First-principles data

KAsP$_2$S$_6$ (P2$_1$) by r²SCAN+rVV10 shifted to the HSE06 gap -> zero-frequency electronic refractive index 2.38, ε$_∞$ 5.66, n(589 nm) 2.53, optical anisotropy Δn in the long-wavelength limit 0.218, birefringence at 589 nm 0.265, V-number 12
Tl$_2$TcF$_6$ (P-3m1) by r2SCAN -> nearest-neighbour bond length d(Tc–F) 1.95 angstrom, nearest-neighbour bond length d(Tl–F) 2.90 angstrom
MnP-type WP (Pnma) by r2SCAN -> density of states at the Fermi energy 0.37 per eV per atom
Sc$_3$Bi$_2$Se (Fddd) by r2SCAN -> resistivity–mean free path product along the worst axis 28.8 ×10⁻¹⁶ Ω m²